First-principles data

PET-OMat-S (machine-learned potential) gives Rb2NiBr5 (space group I4mm) a volume per atom of 35.8 Å³ per atom. MACE-MPA-0 (machine-learned potential) gives CsScCdCl6 (space group P312) a volume per atom of 35.1 Å³ per atom. DFT-r2SCAN gives BaYPt4 (space group F-43m) a volume per atom of 19.9 Å³ per atom. DFT-r2SCAN predicts that TaAlW2Mo2 (space group I4/mmm) has a volume per atom of 15.9 Å³ per atom. DFT-PBEsol predicts that AgCu3Au3In (space group P-6m2) (at 9 gigapascals) has a volume per atom of 14.7 Å³ per atom. PET-OMAD-S (machine-learned potential) predicts that Mo2Al3 (space group I4/mmm) (at 4.5 gigapascals) has a volume per atom of 14.7 Å³ per atom. DFT-PBEsol gives Sc4RuFe (space group I422) (at 4 gigapascals) a volume per atom of 17.9 Å³ per atom. vdW-DF-C09 gives HfNb2MoC4 (space group C2/m) (-1.5% strain applied along the [001] axis) a volume per atom of 11.1 Å³ per atom.